Formula, System, Theory, Remark, Highest occupied orbital energy of the initial slab on the absolute vacuum scale [eV], LUMO level of the slab before the etch step (E_vac = 0) [eV]
amorphous SiO2 with a surface concentration of 1.4 free –OH sites/nm², "etch step (*O)3SiF + HF(g) + NH3(g) → (*O)2SiF2 + *OH + NH3(g) (HF breaking the Si-O back bond, with NH3 as the proton's relay), attack on the 1.66 Å bond of the Si with pre-reaction bonds to F (1.58 Å) and O (1.62, 1.64, 1.66 Å), in a cell of 1.45 nm²", r2SCAN+rVV10, "one patch of a glass that a learned potential made; one site of one small amorphous model; the surface is metastable, as it has a lower form", -8.06, -2.29